## diamond cubic Si, Bi–C defect pair (Bi_Si–C_Si), spin-polarized, total moment 1 μB at charge state 0 and 0 μB at charge state -1
DD-r²SCAN results
remark: from an extrapolated curve; such barriers missed their lab check, and real ones can be far lower
classical barrier for electron capture at charge state 0 (configuration-coordinate diagram): 0.00 eV
height of the crossing point above the initial-state minimum in the configuration coordinate diagram, hole capture at q = -1: 1.51 eV

## m-HfO2, C–Si defect pair (C_O–Si_Hf), O site in a shell of 3 Hf, mean radius 2.08 Å, charge states +3 and +2 with net moments of 1 μB and 0 μB respectively
HISS results
remark: it has rearranged away from the named sites; the host also self-traps holes; such barriers missed their lab check, and real ones can be far lower
height of the crossing point above the initial-state minimum in the configuration coordinate diagram, hole capture at q = +2: 0.51 eV
Marcus barrier for hole capture in charge state +2: 0.49 eV

## beta-Ga2O3, P substitutional on O, O site in a shell of 3 Ga, mean radius 1.91 Å, charge states 0 and -1 with net moments of 1 μB and 0 μB respectively
HSE results
remark: one charge is never the lowest (negative U); such barriers missed their lab check, and real ones can be far lower
classical barrier for electron capture at charge state 0 (configuration-coordinate diagram): 0.03 eV
Eb (Marcus), electron capture, q = 0: 0.03 eV

## wurtzite AlN (space group P63mc), Si on Al's site next to a vacancy of N, net spin 0 μB at charge 0 and 1 μB at charge -1
HSE results
remark: from an extrapolated curve; such barriers missed their lab check, and real ones can be far lower
classical barrier for electron capture at charge state 0 (configuration-coordinate diagram): 0.00 eV

## wurtzite GaN (space group P63mc), Cd–Zn defect pair (Cd_Ga–Zn_Ga), total magnetic moment 1 μB for q = -1 and 0 μB for q = -2, metastable configuration at q = -2
DD-r²SCAN results
remark: the pair isn't bound at some charges; such barriers missed their lab check, and real ones can be far lower
classical barrier for electron capture at charge state -1 (configuration-coordinate diagram): 1.13 eV
Eb (Marcus), electron capture, q = -1: 1.67 eV
Marcus barrier for hole capture in charge state -2: 0.66 eV

## corundum (Al2O3), Bi substitutional on Al, spin-polarized, total moment 1 μB at charge state -1 and 0 μB at charge state -2
HISS results
remark: such barriers missed their lab check, and real ones can be far lower
classical barrier for electron capture at charge state -1 (configuration-coordinate diagram): 0.00 eV
Eb (Marcus), electron capture, q = -1: 0.00 eV

## wurtzite ZnO, Ag–vacancy defect pair (Ag_Zn–V_O), spin-polarized, total moment 0 μB at charge state +1 and 1 μB at charge state 0
HSE results
remark: one charge is never the lowest (negative U); from an extrapolated curve; such barriers missed their lab check, and real ones can be far lower
classical barrier for electron capture at charge state +1 (configuration-coordinate diagram): 0.01 eV
Eb (Marcus), electron capture, q = +1: 0.01 eV
Marcus barrier for hole capture in charge state 0: 0.09 eV

## rutile GeO2 (space group P42/mnm), W on Ge's site, net spin 0 μB at charge +2 and 1 μB at charge +1
DD-r²SCAN results
remark: such barriers missed their lab check, and real ones can be far lower
classical barrier for electron capture at charge state +2 (configuration-coordinate diagram): 1.21 eV
Eb (Marcus), electron capture, q = +2: 1.20 eV
height of the crossing point above the initial-state minimum in the configuration coordinate diagram, hole capture at q = +1: 0.32 eV
Marcus barrier for hole capture in charge state +1: 0.28 eV

## beta-Si3N4, Al–H defect pair (Al_Si–H_i), spin-polarized, total moment 1 μB at charge state -1 and 0 μB at charge state -2
r²SCAN results
remark: one charge is never the lowest (negative U); it has rearranged away from the named sites; the pair isn't bound at some charges; one vibration describes it poorly; the carrier changes its orbital on the way; such barriers missed their lab check, and real ones can be far lower
classical barrier for electron capture at charge state -1 (configuration-coordinate diagram): 0.32 eV
Eb (Marcus), electron capture, q = -1: 0.05 eV
Marcus barrier for hole capture in charge state -2: 0.09 eV

## α-quartz SiO2 (space group P3221), P on Si's site next to interstitial H, net spin 0 μB at charge +2 and 1 μB at charge +1
DD-r²SCAN results
remark: it has rearranged away from the named sites; one charge is never the lowest (negative U); the pair isn't bound at some charges; the carrier changes its orbital on the way; one vibration describes it poorly; from an extrapolated curve; such barriers missed their lab check, and real ones can be far lower
classical barrier for electron capture at charge state +2 (configuration-coordinate diagram): 0.03 eV
Eb (Marcus), electron capture, q = +2: 0.00 eV
Marcus barrier for hole capture in charge state +1: 0.01 eV

## rhombohedral LaAlO3 (space group R-3c), Mn on Al's site, net spin 3 μB at charge +1 and 4 μB at charge 0
r²SCAN results
remark: a lower electronic state was found; from an extrapolated curve; such barriers missed their lab check, and real ones can be far lower
classical barrier for electron capture at charge state +1 (configuration-coordinate diagram): 0.10 eV

## zinc blende GaAs, Be–vacancy defect pair (Be_Ga–V_As), spin-polarized, total moment 0 μB at charge state +2 and 1 μB at charge state +1
HSE results
remark: one charge is never the lowest (negative U); from an extrapolated curve; such barriers missed their lab check, and real ones can be far lower
height of the crossing point above the initial-state minimum in the configuration coordinate diagram, hole capture at q = +1: 0.00 eV

## fluorite CaF2, La substitutional on Ca, spin-polarized, total moment 0 μB at charge state -1 and 1 μB at charge state -2
r²SCAN results
remark: one charge would lose its carrier to a band; such barriers missed their lab check, and real ones can be far lower
classical barrier for electron capture at charge state -1 (configuration-coordinate diagram): 0.35 eV
Eb (Marcus), electron capture, q = -1: 0.35 eV

## 3C-SiC (space group F-43m), Mo on Si's site, net spin 0 μB at charge +2 and 1 μB at charge +1
HSE results
remark: from an extrapolated curve; such barriers missed their lab check, and real ones can be far lower
classical barrier for electron capture at charge state +2 (configuration-coordinate diagram): 1.24 eV

## zinc blende ZnSe, Se-on-Zn antisite, spin-polarized, total moment 0 μB at charge state 0 and 1 μB at charge state -1
DD-r²SCAN results
remark: a lower electronic state was found; one vibration describes it poorly; such barriers missed their lab check, and real ones can be far lower
classical barrier for electron capture at charge state 0 (configuration-coordinate diagram): 0.01 eV
Eb (Marcus), electron capture, q = 0: 0.01 eV
Marcus barrier for hole capture in charge state -1: 0.20 eV

## rutile SnO2, N substitutional on O, total magnetic moment 1 μB for q = +4 and 2 μB for q = +3, metastable configuration at q = +4
HISS results
remark: it has rearranged away from the named sites; the same atoms are lower as another defect; one charge is never the lowest (negative U); an unsure charge correction; one vibration describes it poorly; such barriers missed their lab check, and real ones can be far lower
height of the crossing point above the initial-state minimum in the configuration coordinate diagram, hole capture at q = +3: 0.42 eV